Computed values

the gas-phase reaction In(CH₃)₃ + HCl → In(CH₃)₂Cl + CH₄ was studied in ωB97X-D3(BJ), where its In-C distance (reacting bond in the first reactant) equals 2.15 Å, its In-C Mayer bond order (reacting bond in the first reactant) equals 1.03, its Hirshfeld charge on the In in the first reactant equals 0.60 e, its H-Cl distance (reacting bond in the second reactant) equals 1.28 Å and its H-Cl Mayer bond order (reacting bond in the second reactant) equals 0.99.

Within r²SCAN+rVV10, w-ZnO:Ca with Ca at 50% of cation sites (σ = 0, single SQS configuration, Zn₂₄Ca₂₄O₄₈) is found to have a mean Bader charge of Zn of 1.25 e, a mean Bader charge of Ca of 1.53 e and a mean Bader charge of O of -1.39 e.